Within r2SCAN+rVV10, ordered GeSe0.75Te0.25 (Pm) (-0.8% uniaxial strain along [010]) is found to have a lattice parameter a of 4.625 Å, a unit-cell edge length b of 3.858 Å, a length of lattice vector c of 11.15 Å, a density ρ of 5.468 g/cm^3, an average nearest-neighbor distance of 2.573 Å and a shortest bond length from Se to its first coordination sphere of 2.541 Å.
Ga2B4N3P3 (P3m1) was studied in DFT (r2SCAN), where its formation energy equals -0.26 eV per atom.
Ni3N2 (R-3c) was studied in DFT-PBEsol, where its density ρ equals 7.474 g/cm^3, its average nearest-neighbor distance equals 1.942 Å, its lattice parameter a equals 5.050 Å, its length of lattice vector c equals 12.32 Å and its average of the 4 shortest interatomic distances from the Ni site equals 1.968 Å. In experiments on Ni3N2 (phase not stated), the density is 7.52 g/cm³.
Within DFT (r2SCAN), SrN (C2/m) is found to have a cell volume per atom of 21.5 Å³/atom.
Within DFT-PBEsol, IrAsF6 (R-3) is found to have a lowest zone-centre optic mode frequency (negative when imaginary) of 125.8 1/cm, a mean electronic dielectric constant ε∞ of 4.515 and an orientationally averaged refractive index in the long-wavelength limit of 2.125.
Within r2SCAN+D3(BJ), CH3Cl3Sn (Pnma) (at 1 GPa) (remark: doubtful) is found to have a harmonic mean of the directional hole effective masses of 1.274 m₀.
Sn8GePb7 (P-4) (-2.4% biaxial strain in the (110) plane) was studied in DFT-PBEsol (remark: doubtful), where its strain energy equals 8.504 meV atom⁻¹.
Within DFT (r2SCAN), NaCl (R3m) (-3% biaxial strain in the (11-20) plane) is found to have a harmonic mean of the directional hole effective masses of 2.134 m₀, a strain energy of 1.542 meV atom⁻¹ and a direction-averaged in-plane stress σip (positive for tension) of -0.176 GPa.
Within DFT (LDA), ordered Sn0.25Ge0.75Se0.75Te0.25 (Amm2) is found to have a cell volume per atom of 23.7 Å³/atom.
Within LAK, Ag2AsOF5 (Imm2) (-2% biaxial strain in the (001) plane) is found to have a calculated Eg (direct) of 1.863 eV.
Nb8Te3 (R-3m) was studied in rev-vdW-DF2, where its D(E) averaged from about 0.4 eV below to about 0.4 eV above EF equals 1.038 states/eV per atom.
Within hybrid DFT (HSE06), CaAsP (Pna21) (remark: doubtful) is found to have a harmonic mean of the directional hole effective masses of 3.411 m₀.
Within DFT-PBEsol, Al2Fe5Cr (I4/mmm) (-1.2% uniaxial strain along [001]) is found to have a lattice parameter a of 3.956 Å, a length of lattice vector c of 11.19 Å, a density ρ of 7.308 g/cm^3, an average nearest-neighbor distance of 2.402 Å, a shortest bond length from Al to its first coordination sphere of 2.460 Å and a maximum distance from Al to its first-shell neighbors of 2.803 Å.
Within DFT (r2SCAN), CoFe3S6 (R-3) (remark: doubtful: it includes the strain energy of another functional's geometry) is found to have a formation energy of -0.35 eV per atom.
Mo2As3 (C2/m) (+1% uniaxial strain along [001]) was studied in DFT-PBEsol, where its cell volume per atom equals 17.0 Å³/atom.
Within r2SCAN+D3(BJ), C19H15NO6S4 (P-1) (at 0.5 GPa) (remark: doubtful: the cell isn't fully relaxed; without LO-TO splitting) is found to have a highest phonon wavenumber at q = 0 (without LO–TO splitting) of 3211 1/cm.
Cd6Au (R-3) was studied in DFT (r2SCAN), where its cell volume per atom equals 21.4 Å³/atom.
ZrGd3O (P-4m2) was studied in HSEsol, where its magnetic moment per atom equals 0.00 Bohr magnetons per atom.
Within DFT (r2SCAN), Cu7Rh2 (Fmmm) (on the lattice of Rh2Pt7) is found to have a calculated band gap Eg of 0.00 eV.
Within HSE06+D3(BJ), ZrHf2Se4Te2 (Cm) (at 8 GPa) is found to have a calculated band gap Eg of 0.00 eV.
Within DFT (r2SCAN), ordered Mg0.5Cd1.5TaPd9 (I4mm) is found to have a D(E) averaged from about 0.4 eV below to about 0.4 eV above EF of 0.638 states/eV per atom.
C6H4N2O4 (P21/c) (at 4.5 GPa) was studied in DFT (LDA), where its calculated Eg (direct) equals 2.098 eV.
Co3Pt2PdNi2 (Pmmm) (+2.4% uniaxial strain along [001]) was studied in rSCAN, where its D(E) averaged from about 0.2 eV below to about 0.2 eV above EF equals 0.817 states/eV per atom, its spin polarization near EF equals -63.87 % and its largest local spin magnetic moment μ_spin equals 2.142 Bohr magnetons.
ordered Zr0.25Ti0.75O2 (Pm) (+2.4% uniaxial strain along [010], other dimensions held) was studied in DFT (r2SCAN) (remark: doubtful), where its electron band mass equals 3.98 m₀.